First-principles data

r²SCAN gives Hf5Sn4 (P63/mcm) a bulk modulus of 119 GPa.

r2SCAN shifted to the HSE06 gap predicts that Rb₄CuHg₃F₁₂ (#139) has a refractive index at long wavelengths of 1.61, an electronic permittivity of 2.60, a refractive index at 589 nm of 1.65, a birefringence at long wavelengths of 0.023, a birefringence at 589 nm of 0.038 and a Abbe number of 21.

r²SCAN predicts that RbK₂LuV₂O₈ (#164) has a mean Bader charge (Rb) of 0.89 e, a mean Bader charge (K) of 0.86 e, a mean Bader charge (Lu) of 2.25 e, a mean Bader charge (V) of 2.24 e and a mean Bader charge (O) of -1.17 e.

r2SCAN+rVV10 predicts that Rb2KNaCl4 (Imma) has a formation energy of -2.2 eV/atom.

r²SCAN predicts that Y2Mn3Al (R-3m) has a field gradient Vzz (Y) of -4.10 ×10²¹ V/m², a field gradient's asymmetry (Y) of 0.57, a field gradient Vzz (Mn) of -2.02 ×10²¹ V/m², a field gradient's asymmetry (Mn) of 0.71, a quadrupole coupling size (Mn) of 16.1 MHz and a highest NQR line (Mn) of 4.47 MHz.

r²SCAN predicts that Ba₃Pd₃Pt (#12) has a formation energy of -0.6 eV/atom.

r2SCAN shifted to the HSE06 gap gives Cs₂Na(NH₂)₃ (#84) a refractive index at 589 nm (across c) of 1.63 and a refractive index at 589 nm (along c) of 1.62.

r²SCAN predicts that brannerite-type copper metavanadate (#12) has a hole mass (along b) of 3.0 m_e and a hole mass (at 24° from the normal to the ab plane) of 9.9 m_e.

r²SCAN predicts that Cs₂Ti₆O₁₃ (#12) has an electron density of states mass of 4.3 m_e, an effective density of conduction states at 300 K of 2.2e+20 per cm³, a distance to the next conduction band of 0.02 eV, a hole mass of 3.6 m_e, a hole density of states mass of 4.4 m_e and an effective density of valence states at 300 K of 2.3e+20 per cm³.

r²SCAN predicts that CaLa₃Co (#221) has a states at the Fermi level per eV per atom of its element (Ca 3d) of 0.49, a states at the Fermi level per eV per atom of its element (La 5d) of 1.39, a states at the Fermi level per eV per atom of its element (La 4f) of 0.13 and a states at the Fermi level per eV per atom of its element (Co 3d) of 0.27.

r2SCAN+U predicts that hexagonal CsMnF3 (P63/mmc) has a mean Bader charge (Cs) of 0.91 e, a mean Bader charge (Mn) of 1.64 e and a mean Bader charge (F) of -0.85 e.

r2SCAN+rVV10 gives Ca₃Ag₄Bi₄ (#71) a permittivity at 633 nm (ε1) of 12 and a permittivity at 633 nm (ε2) of 18.